RPBE//rev-vdW-DF2 run on Ru(tmm)(CO)3 adsorbed on Ru(0001) precovered with 7.5 CO per nm², 1.59 nm² cell, tmm: trimethylenemethane (remark: the same calculation in rev-vdW-DF2 missed its lab check on clean surfaces) finished: adsorbate binding energy (negative = attractive) = 1.39 eV
r2SCAN+rVV10 run on Si2H6 adsorbed on a free monolayer of WS2, coverage 0.72 per nm², intact (remark: not checked against measurements) finished: electronic adsorption energy ΔE_ads, exothermic negative = -0.27 eV
r2SCAN+rVV10 run on TSA/clean GaAs(110), coverage 0.74 per nm², intact (remark: this method missed its lab check) finished: electronic adsorption energy ΔE_ads, exothermic negative = -0.80 eV
rev-vdW-DF2//r2SCAN+rVV10 run on RuO4 adsorbed on aminated monoclinic HfO2(001), with 3.8 bridging NH2 and 3.8 bridging OH per nm², coverage 0.95 per nm², intact (remark: not checked against measurements; the surface is metastable, as it has a lower form) finished: electronic adsorption energy ΔE_ads, exothermic negative = -0.59 eV
r2SCAN+rVV10//rev-vdW-DF2 run on Mo((CH3)3CN)2(N(CH3)2)2 adsorbed on Mo(110) precovered with 9.1 CO per nm², 1.75 nm² cell (remark: the same calculation in rev-vdW-DF2 missed its lab check on clean surfaces) finished: adsorbate binding energy (negative = attractive) = -1.45 eV
optB88-vdW//rev-vdW-DF2 run on Al(N(CH3)2)Cl2 adsorbed on Al-terminated NiAl(100) (remark: the same calculation in rev-vdW-DF2 missed its lab check) finished: adsorbate binding energy (negative = attractive) = -3.16 eV, formation energy w.r.t. Al(s) + CH4(g) + NH3(g) + HCl(g) + H2(g) = -4.00 eV
rev-vdW-DF2//r2SCAN+rVV10 run on BCl3 on the fully C–H terminated 4H-SiC(000-1) surface, coverage 1.02 per nm², intact (remark: not checked against measurements) finished: electronic adsorption energy ΔE_ads, exothermic negative = -0.31 eV
RPBE-D3//r2SCAN+rVV10 run on Hf(NEtMe)4 adsorbed on Ge(100)-(2×1), with one OH and one H on each dimer, and every OH on the same side of the row, coverage 0.39 per nm², intact (remark: not checked against measurements; at best metastable, as a reacted form is lower in r2SCAN+rVV10) finished: electronic adsorption energy ΔE_ads, exothermic negative = -1.05 eV
RPBE-D3//r2SCAN+rVV10 run on SiMe2(NMe2)2 adsorbed on hydroxylated bixbyite In2O3(111), with 3.4 bridging OH per nm², coverage 0.56 per nm², intact (remark: not checked against measurements) finished: electronic adsorption energy ΔE_ads, exothermic negative = -1.14 eV
HSE06-D3//r2SCAN+rVV10 run on SiH2(NMe2)2 adsorbed on Si(111), with one H on each top Si atom, coverage 0.87 per nm², intact (remark: not checked against measurements) finished: electronic adsorption energy ΔE_ads, exothermic negative = -0.51 eV
vdW-DF2 run on ZnEt2 adsorbed on bare WC(0001), ending in W, coverage 1.14 per nm², intact (remark: the same calculation in r2SCAN+rVV10 missed its lab check; at best metastable, as a reacted form is lower in r2SCAN+rVV10) finished: electronic adsorption energy ΔE_ads, exothermic negative = -0.91 eV
r2SCAN+rVV10 run on CHF3 over fluorinated c-Y2O3(111) (bixbyite, 3.1 F_br per nm²), coverage 0.52 per nm², intact (remark: not checked against measurements) finished: electronic adsorption energy ΔE_ads, exothermic negative = -0.66 eV
ωB97M-V//r2SCAN+rVV10 run on EtSH adsorbed on GaN(0001), with H on three in four of the top Ga atoms, coverage 0.95 per nm², intact (remark: not checked against measurements; the slab has an unscreened polarization field) finished: electronic adsorption energy ΔE_ads, exothermic negative = -1.42 eV
RPBE-D3//r2SCAN+rVV10 run on acetylacetone (enol) adsorbed on hydroxylated tetragonal SrTiO3(001), SrO-ended, with 3.3 OH that bridge two Sr and 3.3 lattice OH per nm², coverage 0.83 per nm², intact (remark: not checked against measurements; the real surface's reconstruction is left out; the surface is metastable, as it has a lower form; at best metastable, as a reacted form is lower in r2SCAN+rVV10; a bond of the surface opens) finished: electronic adsorption energy ΔE_ads, exothermic negative = -1.01 eV
rev-vdW-DF2 run on bis(ethylcyclopentadienyl)ruthenium(II) on the clean Cu(100) surface, coverage 0.99 per nm², intact (remark: the same calculation in r2SCAN+rVV10 missed its lab check; partly dissociated, with a bond stretched by over 18%) finished: electronic adsorption energy ΔE_ads, exothermic negative = -0.83 eV
RPBE//rev-vdW-DF2 run on Rh(CH2CHCH2)(CO)2 adsorbed on Rh(111) precovered with 9.9 H per nm², 1.01 nm² cell (remark: the same calculation in rev-vdW-DF2 missed its lab check on clean surfaces) finished: adsorbate binding energy (negative = attractive) = -1.31 eV, adsorption energy relative to that on the clean surface (positive = destabilized) = 0.32 eV